DFT results

compound, space group, system, functional, remark, result
ReWS₃Te, P3m1, -, DFT (PBEsol), -, density of states within about 0.2 eV of the Fermi level 0.393 states/eV per atom
full-Heusler Fe₂MnSi, -, (110)-plane biaxial strain: -0.8%, DFT (PBEsol), -, "density of states within about 0.2 eV of the Fermi level 0.986 states/eV per atom; mean Fermi velocity 1.345 10⁵ m/s; spin polarisation near the Fermi level 98.11 %; largest spin moment on one atom 2.387 μB; energy relative to the unstrained cell 2.088 meV/atom; mean in-plane stress, positive in tension -4.144 GPa"
Al₃Au₅, Cmmm, -, optB86b-vdW, -, density of states within about 0.2 eV of the Fermi level 0.239 states/eV per atom
Ga₂V₂Y, I4/mmm, -, GAM, -, density of states within about 0.2 eV of the Fermi level 0.858 states/eV per atom
MoTiTa₂P₄, Pmm2, -, HSE06 hybrid DFT, -, density of states within about 0.2 eV of the Fermi level 0.166 states/eV per atom
Sn2CSi, R3m, -, optB86b-vdW, doubtful, density of states within about 0.2 eV of the Fermi level 0.376 states/eV per atom
GaCoMn₂, F-43m, (001)-plane biaxial strain: +3.6%, AM05, -, density of states within about 0.2 eV of the Fermi level 1.107 states/eV per atom; mean Fermi velocity 1.855 10⁵ m/s; spin polarisation near the Fermi level -30.45 %; largest spin moment on one atom 2.948 μB
Pb4GeSn3, Cmm2, +2.4% uniaxial strain along [001], mBEEF, -, density of states within about 0.2 eV of the Fermi level 0.196 states/eV per atom
alpha-VIr, Cmmm, -, r2SCAN meta-GGA, -, density of states within about 0.2 eV of the Fermi level 0.510 states/eV per atom; mean Fermi velocity 3.022 10⁵ m/s; shear modulus (Hill average) 129.7 GPa; Young's modulus (Hill average) 339.3 GPa; Poisson's ratio (Hill average) 0.309; longitudinal speed of sound in a polycrystal 5.623 km/s
InCu₂Sr₂, Immm, -, HSE12s, -, density of states within about 0.2 eV of the Fermi level 0.403 states/eV per atom
1T-cobalt ditelluride, -, -, r2SCAN meta-GGA, -, "density of states within about 0.2 eV of the Fermi level 0.463 states/eV per atom; Drude plasma energy (mean over directions) 4.461 eV; Drude plasma energy (in the basal plane) 4.958 eV; Drude plasma energy (along c) 3.249 eV; resistivity times mean free path, ρλ (mean over directions) 15.68 10⁻¹⁶ Ω m²; resistivity times mean free path, ρλ (in the basal plane) 12.59 10⁻¹⁶ Ω m²"
NbW₂HfSi₄, Pmm2, -, r2SCAN meta-GGA, -, density of states within about 0.2 eV of the Fermi level 0.484 states/eV per atom
MgZrGa2, P4/mmm, -, DFT-LDA, -, density of states within about 0.2 eV of the Fermi level 0.287 states/eV per atom; mean Fermi velocity 7.497 10⁵ m/s; shear modulus (Hill average) 68.06 GPa; Young's modulus (Hill average) 166.7 GPa; elastic constant C11 179.3 GPa; elastic constant C12 45.82 GPa
Ni₂Y₂Te, P-6m2, (0001)-plane biaxial strain: -1%, r2SCAN meta-GGA, -, "density of states within about 0.2 eV of the Fermi level 1.066 states/eV per atom; energy relative to the unstrained cell 1.970 meV/atom; mean in-plane stress, positive in tension -1.400 GPa"
Sn₃AgBa, I4mm, -, r2SCAN meta-GGA, -, density of states within about 0.2 eV of the Fermi level 0.248 states/eV per atom
RuVMoC, P-3m1, -, optB86b-vdW, -, density of states within about 0.2 eV of the Fermi level 0.738 states/eV per atom
VHf₃CN₃, I4mm, -, DFT (PBEsol), not the ground state, density of states within about 0.2 eV of the Fermi level 0.424 states/eV per atom; spin polarisation near the Fermi level 31.19 %; shear modulus (Hill average) 176.8 GPa; Young's modulus (Hill average) 432.5 GPa; elastic constant C11 569.9 GPa; elastic constant C12 101.3 GPa
rhodium monoboride (RhB), P-6m2, -, r2SCAN meta-GGA, -, density of states within about 0.2 eV of the Fermi level 0.304 states/eV per atom; mean Fermi velocity 3.331 10⁵ m/s; shear modulus (Hill average) 65.87 GPa; Young's modulus (Hill average) 183.4 GPa; elastic constant C11 324.4 GPa; elastic constant C12 280.2 GPa
Sn₂Cd₂S₃Te, Amm2, at the lattice parameters of Pb₂Sn₂S₃Te, r2SCAN+rVV10, -, density of states within about 0.2 eV of the Fermi level 0.077 states/eV per atom
InHfSc₂C, P4/mmm, -, r2SCAN+rVV10, -, density of states within about 0.2 eV of the Fermi level 0.391 states/eV per atom
Cr₃N, P-6m2, at the lattice parameters of Co₃N, WC, -, density of states within about 0.2 eV of the Fermi level 1.234 states/eV per atom; mean Fermi velocity 2.245 10⁵ m/s
RuMoV₂, Fm-3m, -, rSCAN, -, density of states within about 0.2 eV of the Fermi level 0.486 states/eV per atom
CuNiTe, F-43m, (001)-plane biaxial strain: -3%, r2SCAN meta-GGA, -, "density of states within about 0.2 eV of the Fermi level 0.497 states/eV per atom; mean Fermi velocity 5.904 10⁵ m/s; energy relative to the unstrained cell 7.756 meV/atom; mean in-plane stress, positive in tension -2.096 GPa"
InPd₂Ti, Fm-3m, -, HSE06 hybrid DFT, -, density of states within about 0.2 eV of the Fermi level 0.674 states/eV per atom; mean Fermi velocity 3.808 10⁵ m/s; shear modulus (Hill average) 36.82 GPa; Young's modulus (Hill average) 102.5 GPa; elastic constant C11 175.7 GPa; elastic constant C12 147.8 GPa